crystal, symmetry, case, method, remark, result
AsS2, P21, "Ru substituting for S (site 8 of 8), 1 in 16", r²SCAN+rVV10, "doubtful: the moment doesn't fit the electron count, so bands are partly filled on this k-mesh", cell spin magnetic moment 1.889 μB; max. atomic spin moment ms 0.718 μB
Y2WO6, P42/mnm, "Sr-for-Y substitution, 1 in 8", PBEsol, doubtful, cell spin magnetic moment 0.079 μB; max. atomic spin moment ms 0.008 μB
Ni2SiO4, Fd-3m, "Cl substituting for O, 1 in 16", PBEsol, -, cell spin magnetic moment 15 μB; max. atomic spin moment ms 1.540 μB
In4Ga2P5As, Cm, "neutral In vacancy (site 1 of 4), 36-atom cell", r²SCAN+D3(BJ), "doubtful: the moment doesn't fit the electron count, so bands are partly filled on this k-mesh", cell spin magnetic moment 1.667 μB; max. atomic spin moment ms 0.439 μB
LaNiO6At, P312, "neutral O self-interstitial, 27-atom cell", r2SCAN, -, cell spin magnetic moment 2 μB; max. atomic spin moment ms 0.141 μB
CsBiO2, C2/c, "neutral Bi vacancy, 32-atom cell", LDA, -, cell spin magnetic moment 1 μB; max. atomic spin moment ms 0.271 μB
Mg2CeNi9, R-3m, "Co-for-Ni substitution (site 1 of 3), 1 in 36", r2SCAN, doubtful, cell spin magnetic moment 11.63 μB
delafossite LaCuO2, R-3m, "Be-for-Cu substitution, 12.5% Be", AM05, "doubtful: the moment doesn't fit the electron count, so bands are partly filled on this k-mesh", cell spin magnetic moment 0.840 μB; max. atomic spin moment ms 0.021 μB
SnSi5C6, Pmm2, "neutral C vacancy (site 1 of 4), 72-atom cell", DD-PBE0, doubtful, cell spin magnetic moment 0.000 μB
MoOCl4, I4, "P-for-O substitution, 1 in 4", DD-r²SCANH, -, cell spin magnetic moment 1 μB; max. atomic spin moment ms 0.329 μB
Ta6NbVC4, P3m1, "neutral C vacancy (site 2 of 4), 48-atom cell", PBEsol, "doubtful: the moment doesn't fit the electron count, so bands are partly filled on this k-mesh", cell spin magnetic moment 1.464 μB; max. atomic spin moment ms 0.249 μB
WMo2VTe8, P3m1, "neutral Te vacancy (site 6 of 8), 36-atom cell", rVV10, -, cell spin magnetic moment 5 μB; max. atomic spin moment ms 1.753 μB